Simulation summary

crystal, system, theory, VBM depth below vacuum [eV]
MoS2, "neutral S-on-Mo antisite in a sheet, 36-atom cell", AM05, 5.44